First-principles data

Within r2SCAN, tungsten aluminum germanide (WAlGe) (Fdd2) is found to have an absorptive part of the interband relative permittivity at 0.5 eV of 4.9, an absorptive part of the interband relative permittivity at 0.75 eV of 4.0, an absorptive part of the interband relative permittivity at 1 eV of 4.2, an absorptive part of the interband relative permittivity at 1.25 eV of 6.1, an absorptive part of the interband relative permittivity at 1.5 eV of 9.3 and an absorptive part of the interband relative permittivity at 2 eV of 20. cerium antimonide (Ce4Sb3) (I-43d) was studied in r²SCAN+rVV10, where its average volume per atom equals 31.4 A^3/atom. Within HSE06, calcium platinum indium oxide (Ca2PtInO6) (P2_1/c) is found to have a calculated minimum vertical gap between the valence and conduction bands of 0.70 eV. Within r2SCAN, Ca5P3F (P6_3/mcm) is found to have an average partial charge on calcium by Bader partitioning of 1.42 e, an average partial charge on phosphorus by Bader partitioning of -2.06 e and an average partial charge on fluorine by Bader partitioning of -0.91 e. Hf2BN (Cmcm) was studied in r2SCAN, where its real part of the relative permittivity at 633 nm equals -4.9 and its imaginary relative permittivity (2nk) at 633 nm equals 17. intermetallic YAu2Ga (R-3m) was studied in r2SCAN, where its bare Drude plasma energy equals 6.59 eV, its minimum unscreened ħω_p over polarizations equals 5.42 eV, its position of the lowest plasmon resonance equals 12.68 eV, its plasmonic quality factor −ε1/ε2 at 633 nm equals 1.5, its absorptance averaged over the solar spectrum in the opaque limit equals 28 % and its visible light transmittance of a 10 nm film equals 47 %. Within r2SCAN, intermetallic Zr2VRh (P4/mmm) is found to have an electronic DOS at the Fermi energy of 0.88 per eV per atom. Within r²SCAN + SOC, Rb2PbGeO4 (Pmmn) is found to have a hole-band spin splitting of 0.00 meV, a valence-band spin-splitting coefficient α of 0.00 eV Å, a conduction-band spin splitting Δc of 0.00 meV and a conduction-band spin-splitting constant α of 0.00 eV Å. Within HSE06, zirconium tin selenide (ZrSnSe4) (P2/m) is found to have a calculated band gap Eg of 0.00 eV. Ca2MgPd2 (P4/mbm) was studied in r2SCAN, where its bare Drude plasma energy equals 4.58 eV, its minimum unscreened ħω_p over polarizations equals 3.87 eV, its position of the lowest plasmon resonance equals 7.37 eV, its plasmonic quality factor −ε1/ε2 at 633 nm equals 0.99, its absorptance averaged over the solar spectrum in the opaque limit equals 33 % and its visible light transmittance of a 10 nm film equals 45 %. The Mössbauer signal from 151Eu nuclei in MoEuO4Br (P-1) was studied in r2SCAN, where its average isomer shift relative to EuF3 equals -1.1 mm/s. Ti2Cu4Zn3 (P-3m1) was studied in r2SCAN, where its average partial charge on titanium by Bader partitioning equals 1.36 e, its average partial charge on copper by Bader partitioning equals -0.59 e and its average partial charge on zinc by Bader partitioning equals -0.12 e. intermetallic LaPd7Cu5 (Imm2) was studied in r2SCAN, where its avg. Bader vol. (La) equals 19.2 Å3, its avg. Bader vol. (Pd) equals 16.6 Å3 and its avg. Bader vol. (Cu) equals 11.7 Å3. Within r2SCAN, Mg2ZnTeO6 (R3) is found to have a shortest Te–O distance of 1.91 angstrom, a shortest Zn–O distance of 1.99 angstrom and a shortest Mg–O distance of 2.03 angstrom. Within r²SCAN+rVV10, lithium strontium thorium selenide (Li2SrThSe4) (P2/m) is found to have an electron effective mass along an axis tilted 2 degrees from [101] of 0.50 m0, a me*[010] of 0.54 m0 and an electron effective mass along an axis tilted 2 degrees from [10−1] of 2.6 m0. lithium nickel protactinium selenide (LiNiPaSe3) (P2_1/m) was studied in r2SCAN, where its mh at 2° to [100] equals 5.5 m0 and its b-axis hole mass mh,b equals 5.8 m0. Hf4Rh7Si6 (Im-3m) was studied in r2SCAN, where its bulk elastic modulus equals 208 GPa. Within r²SCAN + SOC, CsSn2As3O12 (R-3c) is found to have a hole-band spin splitting of 0.00 meV, a valence-band spin-splitting coefficient α of 0.00 eV Å, a conduction-band spin splitting Δc of 0.00 meV and a conduction-band spin-splitting constant α of 0.00 eV Å. Within r2SCAN, MnFe2CuN (P4/mmm) is found to have an average imaginary part of the interband relative permittivity (800–2500 nm) of 23. intermetallic Mo2Pd6Pt (C2/m) was studied in r2SCAN, where its absorptive part of the interband relative permittivity at 3 eV equals 22 and its absorptive part of the interband relative permittivity at 5 eV equals 5.9. Na2CaCoO4 (I-4) was studied in r²SCAN+U, where its occupation n_3d per Co atom equals 6.8, its centroid of the occupied Co 3d PDOS (E_VBM = 0) equals -4.48 eV, its occupation n_2p per O atom equals 5.1 and its centroid of the occupied O 2p PDOS (E_VBM = 0) equals -1.89 eV. Within r²SCAN+rVV10 shifted to the HSE06 gap, Cs2CoVS4 (Fddd) is found to have an index of refraction for a-polarized light (589 nm) of 2.64, a RI at 589 nm (along b) of 2.16 and an index of refraction for c-polarized light (589 nm) of 2.13. Within r2SCAN, TcYO4Br (C2/m) is found to have a CBM effective mass of 3.60 m0. Within r²SCAN+rVV10, C6H6ClN3O2 (Pc) is found to have a mh at 2° to [001] of 1.9 m0, a b-axis hole mass mh,b of 5.0 m0 and a mh* (2° from a*) of 7.4 m0. Rb3FeCl5 (I422) was studied in r²SCAN+U+rVV10, where its conduction-band density-of-states effective mass equals 26 m0, its conduction-band effective DOS at 300 K equals 3.3e+21 cm⁻³, its energy distance to the next-lowest conduction band with the same spin orientation equals 0.29 eV, its hole DOS mass mdh equals 24 m0, its hole effective density of states (Nv) at 300 K equals 2.9e+21 cm⁻³ and its spacing between the uppermost valence band and the next one of like spin equals 0.81 eV. radium antimonide (RaSb) (P-62m) was studied in r²SCAN+rVV10, where its convex hull distance ΔE_hull equals 13 meV/atom, its cohesive energy of the solid equals 3.32 eV/atom, its D_calc equals 6.22 g/cm^3 and its energy of formation including the spin-orbit interaction equals -1.089 eV/atom. Within r2SCAN, intermetallic Ba2RhPtSn4 (Amm2) is found to have an average partial charge on barium by Bader partitioning of 1.24 e, an average partial charge on rhodium by Bader partitioning of -1.03 e, an average partial charge on platinum by Bader partitioning of -1.37 e and an average partial charge on tin by Bader partitioning of -0.02 e. Within r²SCAN+rVV10, strontium zinc arsenide (Sr2ZnAs2) (Cmc2_1) is found to have an avg. Bader vol. (Sr) of 20.2 Å3, an avg. Bader vol. (Zn) of 17.3 Å3 and an avg. Bader vol. (As) of 38.2 Å3. Within r²SCAN+rVV10, Tl4UPu3S8 (R-3m) is found to have a U spin moment magnitude (with SOC) of 2.26 μB, a Pu spin moment magnitude (with SOC) of 4.61 μB and a net spin moment μS from a spin-orbit calculation of 17.40 μB per formula unit. Within r2SCAN, barium iridium hydride (BaIrH5) (Pna2_1) is found to have a formation energy of -0.59 eV/atom. radium mercury fluoride (RaHgF4) (C2/c) was studied in r²SCAN + SOC, where its hole-band spin splitting equals 0.00 meV, its valence-band spin-splitting coefficient α equals 0.00 eV Å, its conduction-band spin splitting Δc equals 0.00 meV and its conduction-band spin-splitting constant α equals 0.00 eV Å. zirconium titanium palladium nitride (Zr2TiPdN) (P4/mmm) was studied in r2SCAN, where its average titanium spin moment with its induced spin polarisation included equals 0.82 μB.